Relaxed structures from a DFT study of interstitial N at the coincidence interface of Si-terminated NiSi2(111) with N-terminated TiN(111)

They can include metastable forms and reference structures, such as a clean host or a free molecule. Learned potentials proposed many of the starting structures, and made any amorphous part.

A periodic cell (N49Ni36Si72Ti36), relaxed in r2SCAN with the first 45 atoms held:
193
Lattice="9.52 3.2978 0 -7.616 6.5957 0 -0.0159 -0.3525 24.9285" pbc="T T T"
Ti 0.306 1.656 19.233
Ti 2.287 3.661 19.218
Ti -0.454 4.377 19.205
Ti -3.348 4.911 19.335
Ti -6.318 5.461 19.349
Ti 3.211 0.944 19.36
Ti -2.504 2.222 19.355
Ti 8.033 2.756 19.421
Ti 5.094 3.204 19.421
Ti 4.212 5.913 19.357
Ti 1.45 6.527 19.365
Ti -1.447 7.036 19.392
N 1.895 2.041 20.399
N -0.888 2.814 20.391
N 1.159 4.834 20.39
N 4.813 1.485 20.456
N 6.697 3.858 20.46
N -1.688 5.34 20.525
N 0.177 7.631 20.457
N 0.099 0.089 20.561
N -3.789 3.319 20.61
N 3.753 4.257 20.557
N -4.71 5.871 20.609
N 3.059 7.093 20.62
Si -4.98 4.329 21.495
Si 1.004 1.163 21.707
Si -1.187 4.036 21.697
Si 2.369 4.491 21.696
Si 6.536 4.207 22.139
Si 0.58 7.601 22.135
Si -3.011 7.752 22.138
Ni -3.132 3.182 22.677
Ni -4.908 6.486 22.681
Ni 2.627 6.594 22.68
Ni 0.74 3.223 22.897
Ni 8.427 3.162 22.915
Ni 4.562 3.312 22.918
Ni -1.251 6.493 22.939
Si -1.142 2.089 23.432
Si 2.664 2.154 23.442
Si 0.696 5.419 23.445
Si 6.453 2.124 23.494
Si -3.08 5.336 23.52
Si 4.481 5.473 23.521
Si 2.723 8.744 23.526
Si -3.082 3.554 0.058
Si -4.921 6.838 0.063
Si 2.671 6.907 0.062
Si 0.765 3.564 0.182
Si 4.543 3.612 0.201
Si 8.431 3.571 0.197
Si -1.171 6.812 0.214
Ni 2.679 2.421 0.92
Ni -1.18 2.479 0.907
Ni 6.476 2.464 0.913
Ni 0.795 5.791 0.91
Ni -3.076 5.714 0.973
Ni 4.548 5.807 0.961
Ni 2.708 9.068 0.966
Si 0.751 1.379 1.677
Si 2.665 4.649 1.666
Si -1.126 4.666 1.669
Si 6.458 4.673 1.677
Si -3.043 7.933 1.689
Si 0.783 7.97 1.689
Si -4.961 4.665 1.76
Si -1.151 2.462 3.242
Si 0.78 5.757 3.241
Si 2.677 2.442 3.255
Si 6.485 2.45 3.262
Si -3.07 5.732 3.285
Si 4.575 5.781 3.271
Si 2.675 9.063 3.277
Ni 0.744 1.38 4.006
Ni 2.682 4.644 3.985
Ni -1.121 4.66 3.988
Ni 6.479 4.656 4.002
Ni -3.037 7.929 4.021
Ni 0.779 7.942 4.024
Ni -4.978 4.662 4.106
Si -3.027 3.555 4.773
Si 0.769 3.561 4.799
Si 4.598 3.554 4.779
Si 8.379 3.562 4.796
Si -1.127 6.828 4.807
Si -4.99 6.886 4.832
Si 2.659 6.822 4.852
Si 2.704 4.641 6.339
Si -1.121 4.587 6.401
Si -5.003 4.679 6.425
Si 6.552 4.695 6.416
Si -3.051 7.943 6.359
Si 0.779 7.9 6.381
Si 0.659 1.423 6.46
Ni 4.611 3.536 7.05
Ni -3.082 3.611 7.013
Ni 8.363 3.468 7.056
Ni 0.833 3.612 7.061
Ni -1.13 6.823 7.096
Ni -5.005 6.914 7.126
Ni 2.663 6.783 7.196
Si -3.079 5.807 7.822
Si 6.466 2.437 7.893
Si 4.613 5.721 7.868
Si 2.642 9.032 7.909
Si 2.688 2.522 7.961
Si 0.73 5.728 7.986
Ni -1.111 2.428 8.337
Si -2.974 3.621 9.268
Si 8.311 3.521 9.415
Si 0.703 3.573 9.402
Si 4.592 3.517 9.473
Si -1.254 6.909 9.484
Si -5.119 7.019 9.54
Si 2.428 6.741 9.666
Ni 6.461 2.441 10.146
Ni 4.818 5.686 10.123
Ni -3.156 5.919 10.056
Ni 0.462 1.482 10.223
Ni 0.42 5.692 10.239
Ni 2.558 8.884 10.197
Ni 2.675 2.616 10.261
Si -4.851 4.659 10.563
Si -1.405 2.598 10.775
N 2.948 5.686 10.971
Si 4.565 1.493 11.211
Si 0.45 7.826 11.255
Si 6.474 4.287 11.419
Si -1.512 4.983 11.354
Si 2.404 4.26 11.87
Si 0.479 1.601 12.347
Si 4.228 6.145 12.26
Si -6.223 5.465 12.354
N 4.771 1.558 12.994
N 0.19 7.676 13.028
N 6.694 3.847 13.129
N 3.804 4.51 13.064
N 1.187 4.803 13.11
N -1.781 5.34 13.059
N 0.224 -0.011 13.166
N -0.755 2.555 13.224
N 3.061 7.198 13.209
N 1.896 2.107 13.259
N -3.862 3.21 13.274
N -4.8 5.963 13.274
Ti -0.191 5.98 14.13
Ti -3.102 6.497 14.139
Ti 6.403 2.092 14.181
Ti -2.155 3.71 14.216
Ti 3.572 2.652 14.254
Ti -1.265 0.992 14.359
Ti 0.728 3.297 14.378
Ti 5.463 4.833 14.371
Ti 1.612 8.191 14.391
Ti 1.719 0.523 14.547
Ti -4.941 4.36 14.545
Ti 2.594 5.481 14.452
N 5.144 3.194 15.542
N -0.56 4.352 15.517
N -1.489 7.068 15.457
N 3.323 1.031 15.573
N 0.372 1.58 15.639
N -2.48 2.118 15.573
N 7.977 2.673 15.577
N 2.325 3.781 15.584
N -3.348 4.885 15.574
N 1.322 6.561 15.577
N -6.284 5.439 15.682
N 4.198 5.971 15.661
Ti -1.817 5.443 16.746
Ti 4.847 1.564 16.809
Ti 2.006 2.141 16.832
Ti -0.881 2.673 16.806
Ti 6.719 3.766 16.843
Ti 3.901 4.333 16.847
Ti 1.03 4.911 16.795
Ti 0.1 7.64 16.825
Ti 0.074 -0.081 16.881
Ti -3.735 3.209 16.854
Ti -4.631 5.978 16.87
Ti 2.937 7.105 16.89
N 0.711 3.24 17.987
N -2.138 3.812 18.034
N 1.659 0.474 18.062
N -1.249 1.046 18.075
N 6.431 2.125 18.132
N 3.61 2.624 18.073
N -4.985 4.331 18.109
N 5.467 4.855 18.111
N 2.641 5.418 18.06
N -0.204 6.021 18.054
N -3.048 6.527 18.09
N 1.649 8.195 18.118

A periodic cell (N49Ni36Si72Ti36), relaxed in r2SCAN with the first 45 atoms held:
193
Lattice="9.52 3.2978 0 -7.616 6.5957 0 -0.0159 -0.3525 24.9285" pbc="T T T"
Ti 0.306 1.656 19.233
Ti 2.287 3.661 19.218
Ti -0.454 4.377 19.205
Ti -3.348 4.911 19.335
Ti -6.318 5.461 19.349
Ti 3.211 0.944 19.36
Ti -2.504 2.222 19.355
Ti 8.033 2.756 19.421
Ti 5.094 3.204 19.421
Ti 4.212 5.913 19.357
Ti 1.45 6.527 19.365
Ti -1.447 7.036 19.392
N 1.895 2.041 20.399
N -0.888 2.814 20.391
N 1.159 4.834 20.39
N 4.813 1.485 20.456
N 6.697 3.858 20.46
N -1.688 5.34 20.525
N 0.177 7.631 20.457
N 0.099 0.089 20.561
N -3.789 3.319 20.61
N 3.753 4.257 20.557
N -4.71 5.871 20.609
N 3.059 7.093 20.62
Si -4.98 4.329 21.495
Si 1.004 1.163 21.707
Si -1.187 4.036 21.697
Si 2.369 4.491 21.696
Si 6.536 4.207 22.139
Si 0.58 7.601 22.135
Si -3.011 7.752 22.138
Ni -3.132 3.182 22.677
Ni -4.908 6.486 22.681
Ni 2.627 6.594 22.68
Ni 0.74 3.223 22.897
Ni 8.427 3.162 22.915
Ni 4.562 3.312 22.918
Ni -1.251 6.493 22.939
Si -1.142 2.089 23.432
Si 2.664 2.154 23.442
Si 0.696 5.419 23.445
Si 6.453 2.124 23.494
Si -3.08 5.336 23.52
Si 4.481 5.473 23.521
Si 2.723 8.744 23.526
Si -3.088 3.555 0.057
Si -4.923 6.837 0.06
Si 2.667 6.907 0.06
Si 0.761 3.56 0.177
Si 4.535 3.613 0.196
Si 8.424 3.573 0.193
Si -1.172 6.813 0.21
Ni 2.673 2.419 0.91
Ni -1.185 2.479 0.902
Ni 6.466 2.466 0.899
Ni 0.791 5.784 0.901
Ni -3.074 5.719 0.968
Ni 4.54 5.805 0.96
Ni 2.702 9.074 0.957
Si 0.747 1.383 1.676
Si 2.657 4.644 1.663
Si -4.965 4.669 1.738
Si -1.132 4.663 1.666
Si 6.452 4.672 1.669
Si -3.05 7.937 1.682
Si 0.774 7.969 1.66
Si 2.665 2.445 3.243
Si -1.159 2.469 3.234
Si 6.468 2.457 3.241
Si 0.767 5.752 3.227
Si -3.078 5.744 3.275
Si 4.562 5.779 3.264
Si 2.663 9.071 3.261
Ni 0.737 1.389 4.008
Ni 2.663 4.637 3.983
Ni -1.136 4.664 3.99
Ni 6.473 4.658 3.991
Ni -3.052 7.945 4.015
Ni 0.759 7.944 3.973
Ni -4.984 4.672 4.066
Si -3.048 3.557 4.758
Si 0.748 3.564 4.811
Si 4.59 3.565 4.777
Si 8.372 3.554 4.767
Si -1.142 6.841 4.781
Si 2.646 6.833 4.793
Si -4.997 6.886 4.822
Si 2.683 4.633 6.33
Si 0.754 7.891 6.312
Si -3.061 7.961 6.35
Si -1.143 4.59 6.392
Si -5.005 4.691 6.375
Si 6.564 4.689 6.4
Si 0.647 1.423 6.463
Ni 8.369 3.423 7.017
Ni -3.11 3.599 6.997
Ni 4.615 3.562 7.05
Ni 0.803 3.627 7.097
Ni -1.149 6.834 7.067
Ni 2.651 6.799 7.093
Ni -5 6.912 7.117
Si -3.073 5.792 7.814
Si 2.702 2.535 7.927
Si 6.458 2.451 7.87
Si 4.57 5.729 7.868
Si 0.728 5.76 7.939
Si 2.649 8.999 7.897
Ni -1.107 2.364 8.24
Si -3.053 3.594 9.243
Si 8.338 3.483 9.341
Si -1.227 6.973 9.443
Si 0.656 3.564 9.462
Si 4.58 3.603 9.475
Si 2.557 6.684 9.501
Si -5.099 7.055 9.512
Ni 6.465 2.497 10.136
Ni 4.616 5.763 10.141
Ni -3.162 5.952 10.053
Ni 0.523 1.397 10.166
Ni 2.666 2.708 10.222
Ni 0.553 5.772 10.207
Ni 2.528 8.841 10.175
Si -4.906 4.68 10.505
Si -1.356 2.52 10.571
N -0.503 4.084 10.858
Si 4.567 1.565 11.208
Si 0.485 7.843 11.256
Si 6.485 4.32 11.435
Si -1.567 5.315 11.402
Si 2.305 3.779 12.211
Si 0.402 1.58 12.309
Si -6.216 5.45 12.332
Si 4.301 6.025 12.287
N 4.763 1.568 13
N 0.19 7.672 13.025
N 0.237 -0.011 13.144
N 1.891 2.224 13.137
N 6.696 3.849 13.128
N 3.771 4.45 13.073
N -1.783 5.377 13.093
N 3.079 7.134 13.113
N -0.771 2.544 13.233
N 1.17 4.801 13.171
N -3.837 3.18 13.262
N -4.801 5.964 13.259
Ti 6.42 2.084 14.173
Ti -2.151 3.705 14.207
Ti -0.161 5.976 14.168
Ti -3.108 6.518 14.172
Ti 3.623 2.643 14.345
Ti -1.269 0.981 14.372
Ti 0.682 3.283 14.437
Ti 5.471 4.814 14.41
Ti 1.618 8.182 14.384
Ti 1.723 0.529 14.521
Ti -4.939 4.355 14.512
Ti 2.603 5.475 14.464
N -0.574 4.355 15.533
N -1.487 7.069 15.473
N 3.321 1.021 15.588
N 0.378 1.579 15.628
N -2.475 2.116 15.581
N 7.986 2.663 15.577
N 5.165 3.182 15.577
N 2.327 3.778 15.604
N -3.354 4.876 15.565
N 1.33 6.56 15.582
N -6.275 5.447 15.653
N 4.205 5.97 15.657
Ti -1.821 5.431 16.749
Ti 4.847 1.562 16.822
Ti 2.013 2.131 16.835
Ti -0.881 2.668 16.813
Ti 1.034 4.914 16.804
Ti 0.103 7.64 16.827
Ti 0.085 -0.074 16.868
Ti -3.738 3.21 16.852
Ti 6.723 3.757 16.851
Ti 3.898 4.338 16.862
Ti -4.633 5.976 16.854
Ti 2.94 7.105 16.876
N 0.713 3.238 17.989
N -2.139 3.811 18.037
N 1.661 0.472 18.062
N -1.247 1.04 18.077
N 6.433 2.122 18.137
N 3.61 2.623 18.079
N -4.985 4.333 18.105
N 5.469 4.854 18.113
N 2.642 5.426 18.063
N -0.205 6.022 18.056
N -3.05 6.524 18.09
N 1.653 8.196 18.114

A periodic cell (N49Ni36Si72Ti36), relaxed in r2SCAN with the first 45 atoms held:
193
Lattice="9.52 3.2978 0 -7.616 6.5957 0 -0.0159 -0.3525 24.9285" pbc="T T T"
Ti 0.306 1.656 19.233
Ti 2.287 3.661 19.218
Ti -0.454 4.377 19.205
Ti -3.348 4.911 19.335
Ti -6.318 5.461 19.349
Ti 3.211 0.944 19.36
Ti -2.504 2.222 19.355
Ti 8.033 2.756 19.421
Ti 5.094 3.204 19.421
Ti 4.212 5.913 19.357
Ti 1.45 6.527 19.365
Ti -1.447 7.036 19.392
N 1.895 2.041 20.399
N -0.888 2.814 20.391
N 1.159 4.834 20.39
N 4.813 1.485 20.456
N 6.697 3.858 20.46
N -1.688 5.34 20.525
N 0.177 7.631 20.457
N 0.099 0.089 20.561
N -3.789 3.319 20.61
N 3.753 4.257 20.557
N -4.71 5.871 20.609
N 3.059 7.093 20.62
Si -4.98 4.329 21.495
Si 1.004 1.163 21.707
Si -1.187 4.036 21.697
Si 2.369 4.491 21.696
Si 6.536 4.207 22.139
Si 0.58 7.601 22.135
Si -3.011 7.752 22.138
Ni -3.132 3.182 22.677
Ni -4.908 6.486 22.681
Ni 2.627 6.594 22.68
Ni 0.74 3.223 22.897
Ni 8.427 3.162 22.915
Ni 4.562 3.312 22.918
Ni -1.251 6.493 22.939
Si -1.142 2.089 23.432
Si 2.664 2.154 23.442
Si 0.696 5.419 23.445
Si 6.453 2.124 23.494
Si -3.08 5.336 23.52
Si 4.481 5.473 23.521
Si 2.723 8.744 23.526
Si -3.081 3.56 0.052
Si -4.92 6.84 0.057
Si 2.671 6.907 0.057
Si 0.765 3.559 0.176
Si 4.541 3.622 0.195
Si 8.429 3.572 0.193
Si -1.171 6.822 0.21
Ni 2.682 2.422 0.907
Ni -1.183 2.479 0.894
Ni 6.467 2.478 0.908
Ni 0.793 5.784 0.886
Ni -3.074 5.726 0.965
Ni 4.553 5.818 0.955
Ni 2.711 9.067 0.955
Si 2.669 4.653 1.641
Si 0.777 7.968 1.647
Si 0.751 1.381 1.658
Si -1.131 4.666 1.651
Si 6.457 4.684 1.681
Si -3.045 7.941 1.69
Si -4.954 4.674 1.751
Si 2.68 2.446 3.237
Si -1.157 2.47 3.223
Si 6.474 2.469 3.25
Si 0.776 5.75 3.208
Si -3.069 5.748 3.274
Si 4.583 5.796 3.262
Si 2.676 9.062 3.257
Ni 2.692 4.649 3.944
Ni 0.762 7.935 3.949
Ni 0.742 1.384 3.973
Ni -1.13 4.663 3.962
Ni 6.482 4.683 4.019
Ni -3.038 7.944 4.03
Ni -4.964 4.68 4.095
Si 8.38 3.546 4.739
Si 0.769 3.571 4.742
Si -3.025 3.58 4.802
Si 4.601 3.569 4.776
Si -1.131 6.827 4.786
Si 2.652 6.838 4.783
Si -4.997 6.9 4.825
Si 2.716 4.645 6.283
Si 0.734 7.867 6.288
Si 0.624 1.417 6.406
Si -1.124 4.584 6.367
Si -4.997 4.706 6.412
Si 6.586 4.727 6.434
Si -3.065 7.956 6.372
Ni 8.357 3.389 6.975
Ni 0.841 3.629 6.985
Ni 4.628 3.578 7.05
Ni -3.081 3.663 7.071
Ni -1.152 6.797 7.079
Ni 2.63 6.796 7.08
Ni -5.04 6.938 7.11
Si 4.549 5.757 7.836
Si 6.457 2.427 7.858
Si 2.697 2.579 7.908
Si 0.729 5.735 7.95
Si -3.105 5.819 7.917
Si 2.597 8.976 7.873
Ni -1.11 2.337 8.09
Si -2.846 3.353 9.292
Si 0.683 3.565 9.277
Si 8.267 3.6 9.3
Si -1.198 6.907 9.449
Si -5.434 7.118 9.412
Si 4.566 3.685 9.463
Si 2.55 6.725 9.539
Ni 6.428 2.457 10.124
Ni 4.667 5.888 10.089
Ni -3.359 6.498 10.082
Ni 0.329 1.588 10.211
Ni 2.712 2.646 10.235
Ni 0.554 5.73 10.21
Ni 2.445 8.916 10.169
Si -4.866 4.841 10.399
N -1.977 3.862 10.737
Si 0.48 7.826 11.244
Si 4.602 1.724 11.36
Si -1.383 2.421 11.388
Si -1.869 5.433 11.359
Si 6.437 4.161 11.482
Si 2.339 3.769 12.192
Si 0.589 1.495 12.307
Si -6.161 5.416 12.316
Si 4.33 6.01 12.258
N 0.194 7.671 13.018
N 0.286 -0.038 13.139
N 4.79 1.62 13.097
N -0.788 2.534 13.069
N 3.786 4.446 13.061
N 1.162 4.782 13.107
N -1.814 5.408 13.081
N 3.102 7.12 13.082
N 1.943 2.217 13.16
N 6.683 3.796 13.191
N -3.829 3.164 13.267
N -4.778 5.958 13.282
Ti -0.172 5.972 14.128
Ti 6.452 2.082 14.239
Ti -3.108 6.518 14.211
Ti -2.185 3.759 14.27
Ti -1.252 0.971 14.377
Ti 3.627 2.653 14.392
Ti 0.678 3.292 14.414
Ti 5.481 4.822 14.424
Ti 2.598 5.472 14.44
Ti 1.636 8.169 14.37
Ti -4.935 4.34 14.508
Ti 1.737 0.507 14.555
N -0.572 4.358 15.519
N -1.481 7.06 15.495
N 3.326 1.023 15.612
N 0.371 1.587 15.599
N -2.468 2.111 15.581
N 7.998 2.665 15.579
N 5.166 3.186 15.605
N 2.309 3.783 15.589
N -3.359 4.878 15.583
N 1.329 6.556 15.566
N -6.271 5.438 15.658
N 4.198 5.964 15.655
Ti 4.844 1.559 16.849
Ti 2 2.129 16.829
Ti -0.88 2.666 16.803
Ti 1.027 4.913 16.786
Ti -1.805 5.426 16.753
Ti 0.111 7.641 16.821
Ti 0.074 -0.07 16.857
Ti -3.739 3.206 16.853
Ti 6.72 3.761 16.862
Ti 3.888 4.339 16.865
Ti -4.625 5.967 16.857
Ti 2.942 7.106 16.875
N 0.709 3.241 17.986
N -2.138 3.806 18.037
N 1.661 0.468 18.061
N -1.244 1.044 18.078
N 6.437 2.122 18.139
N 3.604 2.623 18.082
N -4.986 4.329 18.108
N 5.465 4.853 18.115
N 2.634 5.427 18.06
N -0.202 6.023 18.057
N -3.046 6.519 18.097
N 1.656 8.198 18.113

A periodic cell (N49Ni36Si72Ti36), relaxed in r2SCAN with the first 45 atoms held:
193
Lattice="9.52 3.2978 0 -7.616 6.5957 0 -0.0159 -0.3525 24.9285" pbc="T T T"
Ti 0.306 1.656 19.233
Ti 2.287 3.661 19.218
Ti -0.454 4.377 19.205
Ti -3.348 4.911 19.335
Ti -6.318 5.461 19.349
Ti 3.211 0.944 19.36
Ti -2.504 2.222 19.355
Ti 8.033 2.756 19.421
Ti 5.094 3.204 19.421
Ti 4.212 5.913 19.357
Ti 1.45 6.527 19.365
Ti -1.447 7.036 19.392
N 1.895 2.041 20.399
N -0.888 2.814 20.391
N 1.159 4.834 20.39
N 4.813 1.485 20.456
N 6.697 3.858 20.46
N -1.688 5.34 20.525
N 0.177 7.631 20.457
N 0.099 0.089 20.561
N -3.789 3.319 20.61
N 3.753 4.257 20.557
N -4.71 5.871 20.609
N 3.059 7.093 20.62
Si -4.98 4.329 21.495
Si 1.004 1.163 21.707
Si -1.187 4.036 21.697
Si 2.369 4.491 21.696
Si 6.536 4.207 22.139
Si 0.58 7.601 22.135
Si -3.011 7.752 22.138
Ni -3.132 3.182 22.677
Ni -4.908 6.486 22.681
Ni 2.627 6.594 22.68
Ni 0.74 3.223 22.897
Ni 8.427 3.162 22.915
Ni 4.562 3.312 22.918
Ni -1.251 6.493 22.939
Si -1.142 2.089 23.432
Si 2.664 2.154 23.442
Si 0.696 5.419 23.445
Si 6.453 2.124 23.494
Si -3.08 5.336 23.52
Si 4.481 5.473 23.521
Si 2.723 8.744 23.526
Si -3.058 3.557 0.049
Si -4.903 6.832 0.054
Si 2.688 6.898 0.053
Si 0.795 3.553 0.177
Si 4.567 3.611 0.19
Si 8.448 3.568 0.189
Si -1.141 6.813 0.203
Ni 2.718 2.408 0.91
Ni -1.156 2.479 0.894
Ni 6.493 2.463 0.899
Ni -3.042 5.725 0.949
Ni 0.819 5.779 0.897
Ni 4.578 5.807 0.941
Ni 2.726 9.054 0.94
Si 0.782 1.368 1.637
Si 2.698 4.642 1.634
Si -4.924 4.67 1.713
Si -1.106 4.664 1.654
Si 6.485 4.67 1.657
Si -3.007 7.928 1.701
Si 0.8 7.963 1.658
Si 2.739 2.424 3.235
Si -1.106 2.457 3.216
Si 6.518 2.451 3.24
Si 0.819 5.746 3.215
Si 4.627 5.779 3.237
Si 2.716 9.044 3.234
Si -3.012 5.744 3.252
Ni 0.799 1.35 3.94
Ni 2.739 4.631 3.937
Ni -4.908 4.675 4.028
Ni -1.087 4.661 3.972
Ni 6.526 4.658 3.976
Ni 0.802 7.937 3.975
Ni -2.975 7.921 4.062
Si 0.815 3.538 4.696
Si 8.427 3.553 4.742
Si 2.717 6.834 4.725
Si -2.987 3.556 4.751
Si 4.655 3.558 4.769
Si -1.061 6.81 4.839
Si -4.942 6.873 4.817
Si 2.771 4.633 6.264
Si -4.909 4.701 6.331
Si 0.835 7.899 6.31
Si 0.749 1.371 6.352
Si -1.065 4.569 6.373
Si 6.613 4.69 6.375
Si -2.954 7.922 6.389
Ni 0.895 3.556 6.921
Ni 8.432 3.47 6.997
Ni -3.035 3.597 7
Ni 2.766 6.818 6.987
Ni 4.689 3.545 7.056
Ni -4.931 6.887 7.135
Ni -1.004 6.78 7.181
Si 4.65 5.73 7.829
Si -2.997 5.774 7.824
Si 6.554 2.434 7.872
Si 2.783 2.506 7.869
Si 0.91 5.666 7.915
Si 2.684 9.012 7.888
Ni -1.102 2.451 8.306
Si 0.802 3.427 9.153
Si -3.036 3.638 9.254
Si 8.322 3.612 9.304
Si 2.717 6.772 9.302
Si 4.681 3.588 9.477
Si -1.295 6.909 9.498
Si -5.165 7.108 9.535
Ni 6.555 2.456 10.138
Ni 4.628 5.758 10.131
Ni -3.236 5.941 10.059
Ni 0.466 1.492 10.209
Ni 2.732 2.752 10.186
Ni 2.357 8.807 10.188
Ni 1.492 5.176 10.28
Si -4.98 4.7 10.501
Si -1.38 2.721 10.747
N -0.244 6.106 10.773
Si 4.58 1.542 11.199
Si 6.532 4.319 11.415
Si -1.593 5.105 11.424
Si 0.363 7.692 11.383
Si 2.26 3.889 12.195
Si 0.403 1.603 12.334
Si -6.242 5.443 12.339
Si 4.281 6.046 12.291
N 4.765 1.566 12.995
N 0.227 -0.003 13.144
N 1.887 2.277 13.102
N 6.682 3.849 13.12
N 3.747 4.471 13.07
N -1.799 5.348 13.122
N 3.055 7.138 13.133
N 0.173 7.646 13.113
N 1.12 4.829 13.227
N -0.781 2.559 13.251
N -3.853 3.184 13.266
N -4.819 5.968 13.258
Ti 6.393 2.097 14.202
Ti -0.199 5.96 14.207
Ti -3.12 6.518 14.158
Ti 3.606 2.655 14.324
Ti -2.177 3.704 14.251
Ti -1.288 0.982 14.366
Ti 5.459 4.82 14.408
Ti 1.62 8.196 14.426
Ti 1.716 0.53 14.527
Ti 0.674 3.277 14.461
Ti -4.95 4.359 14.514
Ti 2.588 5.485 14.485
N -1.501 7.07 15.491
N 3.316 1.025 15.58
N 0.371 1.58 15.631
N -2.487 2.11 15.589
N 7.976 2.67 15.589
N 5.151 3.185 15.574
N 2.32 3.781 15.61
N -0.583 4.351 15.558
N -3.365 4.88 15.574
N 1.321 6.566 15.604
N -6.278 5.454 15.661
N 4.195 5.975 15.664
Ti 4.837 1.562 16.82
Ti 2.012 2.134 16.836
Ti -0.887 2.667 16.819
Ti 1.031 4.916 16.819
Ti -1.831 5.434 16.764
Ti 0.097 7.645 16.842
Ti 0.078 -0.065 16.872
Ti -3.748 3.208 16.857
Ti 6.719 3.76 16.852
Ti 3.896 4.33 16.858
Ti -4.641 5.973 16.853
Ti 2.939 7.112 16.89
N 0.711 3.235 17.993
N -2.144 3.809 18.042
N 1.659 0.474 18.064
N -1.253 1.04 18.083
N 6.426 2.124 18.139
N 3.606 2.624 18.081
N -4.985 4.335 18.11
N 5.465 4.853 18.116
N 2.642 5.426 18.064
N -0.209 6.024 18.063
N -3.056 6.526 18.093
N 1.651 8.2 18.119
